Calculated properties

| Crystal | Space group | Case | Theory | Remark | Result |
|---|---|---|---|---|---|
| 4H-SiC | P63mc | Al on Si's site next to a vacancy of C, on the hexagonal site of C and the quasi-cubic site of Si, net spin 0 μB at charge +1 and 1 μB at charge 0, in a metastable form at charge +1 | DD-r2SCAN + one-dimensional multiphonon theory with HSE06 coupling | other routes probably dominate; such values missed their lab check badly, and real capture can be far faster | direct multiphonon hole capture cross-section at room temperature, charge state 0 5.8e-24 cm² |
| adsorbate-free Ru(0001) | - | C atom (bonded to 3 H and N; one of 8 alike) of intact adsorbed Ta(NMe2)5, θ = 0.99 nm⁻² | PBEsol ΔSCF on r2SCAN+rVV10 geometries | not checked against measurements; at best metastable, as a reacted form is lower | C 1s XPS chemical shift vs. C bonded to 3 H and N in gas-phase Ta[N(CH3)2]5 (adsorbate-free surface work function added) -0.09 eV |
| amorphous phase of In-Ga-Zn-O with 2:3:1 cation stoichiometry | - | Ga atom (bonded to 4 O; 3.55 Å from the defect) at an O vacancy holding one H (charge +1; as H on metal; the missing O was bonded to 2 Ga and 1 Zn; nearest metals Ga at 1.7 Å, Zn at 2.2 Å, Ga at 2.2 Å, Zn at 2.8 Å and Ga at 3.2 Å) | r²SCAN | not checked against measurements; a learned potential made the glass; includes a lasting rearrangement of the glass; without the cell's charged background, about 0.2 eV higher per unit of positive charge; with the core hole its sign may differ | initial-state ΔBE(Ga 1s) vs. the Ga mean in the defect-free film 0.63 eV; initial-state Ga 1s core-level shift (CLS) from the same atom's binding energy in the pristine structure 0.56 eV |
| amorphous indium-zinc oxide (1:3 In:Zn) | - | O atom (bonded to 1 In and 3 Zn; 3.25 Å from the defect) (the lower in coupling of 2 such) at an O vacancy holding one H (charge +1; as H on metal; the missing O was bonded to 1 In and 3 Zn; nearest metals Zn at 2.0 Å, Zn at 2.1 Å, In at 2.4 Å, Zn at 2.8 Å and Zn at 3.4 Å) | LAK on r2SCAN geometries | such values missed their lab check; a learned potential made the glass | ¹⁷O NMR quadrupolar coupling parameter C_Q -1.91 MHz |
| quartz (SiO2) | No. 154 | complex formed by silicon-site germanium and an interstitial lithium atom (Ge_Si–Li_i), charge 0, spin 1/2, about C1 symmetry, nucleus: Si with 4 O at 1.61 to 1.63 Å, 3.3 Å from the atom with the most spin | HSE06 | this charge is never the stable one; the isotropic part lacks core polarization | isotropic HFCC of ²⁹Si -10.5 MHz; axial spin-dipolar term b of the ²⁹Si A-tensor (A∥ = a_iso + 2b) -0.64 MHz |
| wurtzite GaN | No. 186 | complex formed by gallium-site iron and gallium-site lithium (Fe_Ga–Li_Ga), charge -2, Cs symmetry, local vibrational mode: the 3rd highest of 9, mainly a stretch of N-Li, in a phonon gap | r²SCAN | its lab check passed, but had no case like this | harmonic wavenumber shift Δν for ¹⁵N-for-¹⁴N substitution at one nitrogen atom 2.02 Å from the defect's lithium -3.9 1/cm |
| 2H-AlN | - | aluminum-site beryllium (Be_Al), charge 0, spin 1/2, about C3v symmetry, nucleus: Al with 4 N at 1.87 to 1.90 Å, 1.89 Å from the atom with the most spin, mean of 3 alike | HSE06 | the isotropic part lacks core polarization | aluminum-27 A-tensor principal value closest to zero -25.2 MHz; intermediate-magnitude principal component of A(²⁷Al) -28.0 MHz; largest-magnitude principal value of the ²⁷Al hyperfine tensor -28.7 MHz |
| monoclinic HfO2 | - | complex formed by hafnium-site zirconium and an oxygen vacancy (Zr_Hf–V_O), charge +1, spin 1/2, on the O site with 3 Hf at a mean 2.08 Å, about C1 symmetry, nucleus: Hf with 6 O at 2.03 to 2.16 Å, 4.1 Å from the atom with the most spin | r2SCAN on HSE06 geometries | - | Voronoi spin population of the atom 0.169 electrons |
| ordered Hf0.5Zr0.5O2 | No. 7 | complex formed by hafnium-site tungsten and a hafnium vacancy (W_Hf–V_Hf), polar orthorhombic phase, Hf and Zr in alternate (001) planes, charge -3, spin 1/2, about C1 symmetry, nucleus: Zr with 7 O at 2.04 to 2.27 Å, 3.49 Å from the atom with the most spin | DD-PBE0 on HSE06 geometries | not checked against measurements | ⁹¹Zr nuclear quadrupole coupling constant (NQCC) 22.7 MHz |
| aqueous-phase scission of the zirconium–oxygen bond in Zr(OH)F2-OZr(OH)3 (a molecular model for ZrO2) by H2O2 (whose oxygen–oxygen bond stays intact) | - | 1 M etchant, 3 more waters treated explicitly, bond from the metal to the incoming group forms first | ωB97M-V/C-PCM//B3LYP-D4 | this method missed its lab check; the metal has fewer neighbors than in many solids, so may react far more easily than its film; the metal may hold too few waters; ωB97M-V's barriers on metals are below measured ones; forms with a further bridge, which can be much lower, were left out | Gibbs free energy barrier at 25 °C (largest rise from the reactants or any preceding minimum) 78.6 kJ/mol; log10 of the reaction rate per bond in 1/s from the Eyring equation at 25 °C with 1 M etchant -1.0 |
| N diffusion along the coincidence interface of Ru(0001) with O-terminated α-quartz SiO2(0001) | - | surface cell ratio 13:4, misorientation 13.9°, ε1 = -0.9% and ε2 = -0.9% in SiO2 | r²SCAN | this method missed its lab check; an idealized interface; some host atoms leave their sites in the lowest form | Q along [2-1-10] (formation + migration) 2.09 eV; Q along [01-10] (formation + migration) 2.09 eV; activation energy in the easiest direction minus the bulk value 1.08 eV; difference between grain-boundary and bulk activation energies plus segregation energy (lowest-barrier direction) -0.85 eV |
| ordered Ga0.75Al0.25P | No. 215 | aluminum-site calcium (Ca_Al), ordered phase of the alloy | HSE06 | not converged with the cell's size; not checked against measurements | E_ZPL (electron capture, initial charge 0) 2.00 eV; relaxation energy for electron capture in charge state 0 0.25 eV; average phonon energy for electron capture in charge state 0 27 meV; Huang–Rhys factor (lower bound) for electron capture in the 0 charge state 9.4; classical barrier for electron capture by multiphonon emission at a center of charge 0 3.04 eV; PL band maximum ħω_max for radiative capture of a CBM electron in charge state 0 1.75 eV |
| reaction Rh(acac)(CO)2* → Rh(acac)(CO)* + CO* on Rh(211) precovered with 1.7 acac per nm² | - | 1.78 nm² cell, acac: acetylacetonate | RPBE//rev-vdW-DF2 | it binds differently on the clean surface | E_TS(covered) − E_TS(clean), both relative to the gas phase 1.97 eV |
| layer of SiO2 on top of Si3N4 | - | Si atom (bonded to 3 O at 1.65 to 1.67 Å and 1 Si at 2.38 Å; 1.4 Å from the defect's centre; 1.6 Å into the amorphous SiO2 from the interface) at an O vacancy (charge 0; 0.4 Å into the amorphous SiO2 from the interface) in a stack | HSE06 ΔSCF | atoms' shifts narrowly missed their lab check; one small model of the interface; the frozen core made Si's shifts 12% too large in test molecules | change in the same atom's Si 2p binding energy on introducing the defect -0.78 eV |
| BeTe | No. 216 | sheared along [-1-12] on (111), cell otherwise free to relax | r²SCAN | - | lowest phonon frequency on a small supercell's q-grid at shear strain γ = 28% (zone-center acoustic modes omitted, negative for an unstable mode) 1.68 THz |
| RuSi | No. 221 | sheared along [1-10] on (110), cell otherwise free to relax | r²SCAN | past the first instability in r2SCAN | strain normal to the shear plane at 14% shear strain 2.9 %; strain normal to the shear plane at 15.9% shear strain 3.6 %; strain normal to the shear plane at 17.5% shear strain 4.2 %; strain normal to the shear plane at 19.2% shear strain 4.8 %; strain normal to the shear plane at 21% shear strain 5.4 % |
| x = 1.75 composition of a-SiOₓ modeled by Si40O70 | - | reaction Si-O + HBr → Si-Br + H-O of one molecule with one Si-O bond, at one Si–O bond (1.63 Å) chosen for its low-lying transition state, where the attacked Si has 3 O and 1 Si neighbors and the leaving O has 2 Si neighbors and a bond angle of 129° | PBE0-D3(BJ) on r2SCAN+rVV10 geometries | the same calculation in r2SCAN+rVV10 missed its lab check on reaction energies; the glass is a bond-switching model | energy of reaction from the separated gas molecule and glass, negative when energetically favored 0.03 eV |
| CH3NHCH2CH2N(CH3)CH3* → CH3N(CH3)CH2CH2NCH3* + H* on the Al-terminated NiAl(100) surface | - | - | harmonic transition-state theory on rev-vdW-DF2 | this method missed its lab check on barriers | log10 k_f(200 °C) in s⁻¹ 8.3; log10 k_f(300 °C) in s⁻¹ 9.2; log10 k_f(400 °C) in s⁻¹ 9.9; log₁₀(k_−1/s⁻¹), reverse step, per site with θ = 1 for each reacting adsorbate, T = 300 °C 1.3; log10 of the reactive uptake coefficient per gas-surface collision at T = 300 °C 0.0 |
| hydroxylated rutile SnO2(110), with 4.7 terminal OH and 4.7 bridging OH per nm² | - | etch step *Sn + *OH + HF(g) + HF(g) → *Sn-F + HF(g) + H2O(g) (HF turning OH into H2O, with a second HF as the proton's relay), 1.29 nm² cell | r2SCAN+rVV10 | sensitive to the slab's thickness; charges from the smooth valence density | transition-state Bader charge q of the reacting tin atom 2.57 e; transition-state Bader charge q of the reacting oxygen atom -1.33 e |
| adsorbate-free Ni(111) | - | N atom (in C6H18N3Ti; bonded to 2 C and Ti; one of 2 alike) of the adsorbed product of the step Ti(NMe2)4 → Ti(NMe2)3* + NMe2*, θ = 1.20 nm⁻² | RPBE ΔSCF on r2SCAN+rVV10 geometries | its lab check passed, but had no case like this; the product may have lower forms; the hole is probably overscreened in this small cell | N 1s core-level binding energy (CLBE, Fermi-level reference, aligned to one measured peak) 397.82 eV |
| amorphous SiCN:H dielectric whose H atomic fraction is 21% (represented by Si46N32C26H28) | - | reaction Si-N + H2 → Si-H + H-N of one molecule with one Si-N bond, at one 1.84 Å bond picked for a low product, with the attacked Si bonded to 1 N and 3 C, and the leaving N to 3 Si at angles of 84° and 132° to the bond, at the transition state | r2SCAN+rVV10 | the glass is a bond-switching model | QTAIM charge of the attacked Si center 2.73 e; atoms-in-molecules (AIM) net charge of the leaving nitrogen -2.09 e; AIM charge on the attacking hydrogen atom from the reactant molecule -0.39 e; AIM charge on the hydrogen atom being transferred 0.25 e |
| amorphous In-Ga oxide (In:Ga = 3:1) | - | Ga atom (bonded to 4 O at 1.78 to 1.93 Å), defect-free, quenched sample 6 | LAK on r2SCAN geometries | such values missed their lab check; a learned potential made the glass; the sign means little, as η is near 1 | gallium-71 quadrupolar coupling C_Q 20.8 MHz |
| bare anatase TiO2(101) | - | As atom (bonded to 3 H, and to Ti of the surface) of intact adsorbed AsH3, coverage 0.86 per nm² | r2SCAN ΔSCF on r2SCAN+rVV10 geometries | not checked against measurements | ΔBE(As 3d5/2) vs. gas-phase AsH3 (reference As bonded to 3 H) -0.43 eV; initial-state term of ΔE_B(As 3d5/2) relative to As attached to 3 H in AsH3 gas 1.11 eV; final-state contribution to the As 3d5/2 core-level shift relative to As bonded to 3 H in gas-phase AsH3 -1.54 eV |
| Ge vacancy near the SiO2/relaxed Si0.25Ge0.75(001) interface | - | interface 2, 4.7 Å into the Si0.25Ge0.75, site coordinated by 3 Ge and 1 Si, Fermi level at the valence-band maximum of Si0.25Ge0.75, relative to Ge | HSE06 | one site in one model; includes a wider rearrangement of the stack; not checked against measurements | E^f (q = 0) 3.24 eV |